Calculated properties

We ran HSE06 on r2SCAN geometries on a Zn atom (bonded to 3 O and 1 H; to 4 O without the defect; 1.69 Å from the defect) at an O vacancy holding one H (charge -1; as H on metal; the missing O was bonded to 4 Zn; nearest metals Zn at 1.8 Å, Zn at 1.8 Å, Zn at 2.0 Å, Zn at 2.1 Å and Zn at 2.9 Å) in non-crystalline In-Zn oxide of metal composition In:Zn = 1:2 (remark: such values missed their lab check; a learned potential made the glass; it may ionize in a larger cell; metals trap two of the electrons, and in HSE06 such forms are almost never as stable as charge +1) and found that its ⁶⁷Zn quadrupolar coupling constant C_Q is -15.9 MHz. We ran HISS on chlorine substituting for oxygen in amorphous indium gallium zinc oxide (In:Ga:Zn = 1:3:6) (at an O site originally bonded to Ga at 1.83 Å, Zn at 1.94 Å, Zn at 1.94 Å, Zn at 2.40 Å) (remark: a learned potential made the glass; not checked against measurements; one site in one model) and found that its Fermi level, counted upwards from the conduction band minimum, at which the ion takes two electrons and parts into a neutral O vacancy and a distant ion (charge +1) is -0.26 eV. When interstitial Ge in Mo2C in Pbcn is calculated with r2SCAN (remark: not checked against measurements), the Ge defect formation energy (reference: elemental bulk Ge) is 4.90 eV. When a C atom (bonded to 3 H and C; one of 2 alike) of intact adsorbed iPrOH on hydroxylated hexagonal La$_2$O$_3$(0001) surface at a coverage of 10.0 OH nm⁻² (coverage 0.83 per nm²) is calculated with HSE06 ΔSCF on r2SCAN+rVV10 geometries (remark: not checked against measurements; one of several forms of this termination; the surface is metastable, as it has a lower form; a little less sure, as it converged slowly), the core-level C 1s binding-energy shift relative to C bonded to 3 H and C in gaseous iPrOH, a mean over 2 such atoms is -1.45 eV. We ran r2SCAN on BAs (space group F-43m) doped with Se to 2.3×10²¹ cm⁻³ (6.25% substitution of As) (periodic array of neutral dopants, at the undoped r2SCAN lattice, site symmetry -43m) (remark: not checked against measurements) and found that its average distance from Se to its nearest neighbors is 2.132 Å, its Se off-center displacement is 0.00 Å and its mean bond distance between the atom to be replaced and its first neighbours in the perfect host crystal is 2.072 Å. We ran r2SCAN with half a core hole on an O atom (neighbours Ga at 1.82 Å (which has 4 O), Ga at 1.88 Å (4 O), In at 2.12 Å (5 O)) in amorphous In-Ga oxide (In:Ga = 1:2) (defect-free, quenched sample 1, 1 eV broadening, energy scale calibrated to ZnO's measured peak) (remark: such values missed their lab check; a learned potential made the glass) and found that its oxygen K-edge XAS onset (0.25 Mb cross-section threshold) is 532.71 eV, its centre of gravity of the oxygen K-edge X-ray absorption spectrum over 528–548 eV is 539.23 eV, its position of the 1st of 3 absorption peaks at the O K edge is 534.4 eV, its absorption peak position E$_{peak}$ at the O K edge (peak 2 of 3) is 537.5 eV and its hν at O K-edge XAS peak 3 of 3 is 539.1 eV. When a free-standing (001) film of 6 cation layers cut from polar orthorhombic (Pca21) Hf0.5Zr0.5O2 (polar axis c, Hf and Zr in alternate planes, 1×2 cell, with 2 × (OH⁻ added on the positive face and H⁺ added on the negative face), doped with 1 Y for Hf and 1 interstitial H per 53 Å² cell, dopants in the outermost cation layer at the polarization's positive face) is calculated with LDA on r2SCAN+rVV10 geometries (remark: the same calculation in r2SCAN+rVV10 missed its lab check; includes a lasting rearrangement of the host), the segregation energy ΔE$_{seg}$ (zero for Y at the film centre, negative = more stable) is -0.975 eV per Y. We ran HSE06 on r2SCAN geometries on interstitial Zn at the Ga core of the 90° Shockley partial in gallium antimonide in F$\bar{4}$3m, No. 216 (Burgers vector 1/6⟨112⟩, line along ⟨110⟩, glide plane (111), core structure: glide set, with the double-period reconstruction, one defect per 17.3 Å of line) (remark: not checked against measurements; an electronic state is unsure) and found that its stable q (core site, E$_F$ − E$_V$ = E$_g$/2) is 0.00 e, its lowest-formation-energy charge state in the bulk crystal, E$_F$ at midgap is 0.00 e, its (+2/0) transition level above the bulk valence band maximum for the defect at the dislocation core is 0.33 eV and its charge transition level ε(+2/0) in the bulk, relative to the VBM is 0.02 eV. We ran HSE06 on substitutional beryllium adjacent to substitutional aluminum (BeC–AlC) in carbon in Fd$\bar{3}$m, No. 227 (in its lowest form at each charge) and found that its thermodynamic transition level ε(+1/0) relative to the valence band maximum at a hydrostatic volumetric strain of -1.5% is 0.543 eV, its thermodynamic transition level ε(+1/0) relative to the valence band maximum at a hydrostatic volumetric strain of +1.5% is 0.528 eV, its ε(+1/0) − E$_{VBM}$ at -2% (001) biaxial strain, lowest-energy orientation is 0.305 eV, its ε(+1/0) − E$_{VBM}$ at +2% (001) biaxial strain, lowest-energy orientation is 0.187 eV, its Fermi level above E$_V$ at which the stable charge state changes between +1 and 0, for the lowest-energy defect orientation at -1% strain under uniaxial stress along [110] is 0.470 eV and its Fermi level above E$_V$ at which the stable charge state changes between +1 and 0, for the lowest-energy defect orientation at +1% strain under uniaxial stress along [110] is 0.411 eV. We ran r2SCAN on ZnSe (space group F-43m) doped with Cu to 1.4×10²¹ cm⁻³ (6.25% substitution of Zn) (periodic array of neutral dopants, at the undoped r2SCAN lattice, no spin-orbit coupling) (remark: not checked against measurements) and found that its ΔE$_{VBM}$ (doped minus undoped, host cores aligned) is 0.295 eV, its remaining spectral weight at the top of the valence band is 77 %, its Cu contribution to the valence band maximum is 26 %, its ΔE$_{CBM}$ (doped minus undoped, host cores aligned) is 0.084 eV, its remaining spectral weight at the bottom of the conduction band is 99 % and its CBM weight on Cu is 1.9 %. When the reaction of water with Ge(OH)$_3$-OSiH$_3$ (SiGe oxide cluster model) that breaks the Ge–O bond in aqueous solution (2 further explicit waters, in pure water, associative path) is calculated with r2SCAN-D4/SMD//B3LYP-D4 (remark: this method missed its lab check; the change with temperature is unreliable), the log10 of the Eyring rate constant per bond (s⁻¹) in pure water at 80 °C is 5.0 and the log10 of the Eyring rate constant per bond (s⁻¹) in pure water at 160 °C is 4.4. We ran HSE06 ΔSCF on r2SCAN+rVV10 geometries on a surface Hf atom (bonded to 6 O, and to Cl of the adsorbate; 1.8 Å below the adsorbate-free surface's top heavy atom) beside the adsorbed product of the step O-H* + VOCl3 → O-VOCl2* + HCl on monoclinic HfO$_2$($\bar{1}$11) hydroxylated to 2.3 bridged and 2.3 terminal OH groups/nm² (coverage 0.76 per nm²) (remark: its lab check passed, but had no case like this; the product may have lower forms; less sure for a transition metal in a compound) and found that its binding energy offset of the hafnium 4f7/2 photoemission peak from the substrate's own peak is 0.10 eV. When one Ta atom on free-standing monolayer 1H-MoS2 with one S vacancy in the upper face, at 6% biaxial tension (where it lands from below) is calculated with r2SCAN+rVV10, the q$_{Bader}$(Ta) is 1.15 e, the atomic moment of tantalum by Hirshfeld analysis is 0.01 μB, the total magnetic moment is 1 μB, the nearest-neighbor Ta–S distance is 2.45 Å and the nearest-neighbor Ta–Mo distance is 2.55 Å. We ran rev-vdW-DF2 on the elementary step SiH$_2$Cl$_2$* → SiHCl$_2$* + H* on the Ni/Si-terminated NiSi(111) surface precovered by 1.9 Me-amd nm⁻² (1.54 nm² cell, Me-amd: N,N'-dimethylacetamidinate) (remark: this method missed its lab check on clean surfaces' barriers; the barrier may be too high, as the path starts above the reactants' lowest state; the layer rearranges into a higher form than its reference, and a lower one may exist; the search may have missed a lower arrangement of the layer; the saddle is mainly another motion than the bond's breaking) and found that its transition-state energy referenced to the vapour-phase reactant is -0.12 eV. We ran optB88-vdW//rev-vdW-DF2 on the reaction Rh(C2H4)2(acac)* → Rh(C2H4)(acac)* + C2H4* on Rh(111) precovered with 5.1 C2H5 per nm² (1.57 nm² cell, acac: acetylacetonate) (remark: the same calculation in rev-vdW-DF2 missed its lab check on clean surfaces' barriers; the barrier may be too high, as the path starts above the reactants' lowest state; no saddle, and the path may rise further) and found that its proposed-path barrier height above the adsorbed initial state is 1.46 eV and its maximum energy along the proposed reaction path, relative to the gas-phase reactant is 0.50 eV. We ran G0W0@ωB97X-D3(BJ)//ωB97X-D3(BJ) on gaseous SiF3(OiPr) (name: trifluoro(isopropoxy)silane) and found that its binding energy of occupied level 7, counted from the highest, with levels of like energy grouped is 15.6 eV, its binding energy of occupied level 8, counted from the highest, with levels of like energy grouped is 15.6 eV, its binding energy of occupied level 9, counted from the highest, with levels of like energy grouped is 16.0 eV, its binding energy of occupied level 10, counted from the highest, with levels of like energy grouped is 16.2 eV, its binding energy of occupied level 11, counted from the highest, with levels of like energy grouped is 16.6 eV and its binding energy of occupied level 12, counted from the highest, with levels of like energy grouped is 16.8 eV. When a freestanding Ga$_2$O$_3$ membrane with (010) faces and 10 cation layers, taken from the β polymorph (C2/m) (indexed on a 12.2 × 3.0 × 5.8 Å cell, with 3 NH3 taken up on each face per 69 Å² cell) is calculated with r2SCAN+rVV10 (remark: not checked against measurements), the cation Bader charge averaged over cation layer 1 on both sides (layer 1 = outermost) is 1.87 e, the cation Bader charge averaged over cation layer 2 on both sides (layer 1 = outermost) is 1.93 e, the cation Bader charge averaged over cation layer 3 on both sides (layer 1 = outermost) is 1.96 e, the cation Bader charge averaged over cation layer 4 on both sides (layer 1 = outermost) is 1.96 e and the cation Bader charge averaged over cation layer 5 on both sides (layer 1 = outermost) is 1.96 e. When the gas-phase oxidative addition Ru(CO)3 + GeH4 → RuH(GeH3)(CO)3 is calculated with ωB97X-D3(BJ), the net charge on the Ru atom in reactant 1 by Hirshfeld partitioning is 0.20 e, the reacting Ge-H bond distance in reactant 2 is 1.53 Å, the MBO of the reacting Ge–H bond in reactant 2 is 0.96 and the net atomic charge of Ge in the second reactant from Hirshfeld analysis is 0.24 e. We ran r2SCAN + T-matrix and Boltzmann transport on strontium at the gallium position (SrGa) in indium gallium zinc oxide in R3m, No. 160 (ordered model, charge -1, no free-carrier scattering, 1e20 defects/cm³, averaged over directions) (remark: this method missed its lab check on dopants that give free carriers; the defect's scattering is probably a little low; the real, disordered material conducts heat much less well) and found that its κ$_L$ (300 K, boundary MFP 20 nm) is 4.70 W m⁻¹ K⁻¹, its κ$_L$ (300 K, boundary MFP 100 nm) is 7.59 W m⁻¹ K⁻¹ and its κ$_L$ (300 K, boundary MFP 1000 nm) is 12.4 W m⁻¹ K⁻¹. We ran HSE06//r2SCAN+rVV10 on an isolated Mn atom adsorbed on 1L-MoS$_2$ at +1.5% biaxial strain (remark: the same calculation in r2SCAN+rVV10 missed its lab check on barriers; the program warned about an electronic state; may depend on the cell and k-mesh; assumes that the spin changes freely along the path; functionals disagree on its spin) and found that its minimum activation energy for surface diffusion by hopping is 0.240 eV. We ran r2SCAN on hafnium at the aluminum position adjacent to gallium at the aluminum position (HfAl–GaAl) in α-alumina (charge +1, atom: O with 2 Al at 1.87 to 1.88 Å, 1 Ga at 2.11 Å and 1 Hf at 2.11 Å, 2.1 Å from the defect) and found that its ground-state Bader charge of O is -1.53 e and its change in O Bader charge relative to the perfect crystal is 0.15 e. When a 3-layer stack of α-In2Se3-type Ga2Se3 (fourfold side down) in AbBcA BaAcB AbBcA stacking (sites lettered from the bottom, anions in capitals) is calculated with LDA (remark: not checked against measurements; rough, as the gap is nearly or fully closed), the potential step ΔV (upper minus lower vacuum) is -2196.8 mV and the out-of-plane polarization P_2D (positive upward) is -19.451 pC/m. When model 3 of an N-containing O vacancy near the interface of SiO$_2$ on Si(001) (5.6 Å into the amorphous SiO2 from interface 1) is calculated with TASK (remark: one site in one model; one charge is only metastable; the same calculation in HSE06 missed its lab check), the thermodynamic charge-state transition energy (0/-1) from the top of the silicon valence band is -0.66 eV. We ran DD-r2SCAN on fluorine at the carbon position adjacent to beryllium at the silicon position (FC–BeSi) in 4H-silicon carbide in P6$_3$mc, No. 186 (in its lowest form at each charge) (remark: not checked against measurements) and found that its E(1+/1−) - E$_{VBM}$ is 2.12 eV, its pressure coefficient of the (+1/-1) transition level relative to the valence band maximum is 3 meV/GPa and its pressure derivative of the (+1/-1) level depth below the conduction-band minimum is 0 meV/GPa.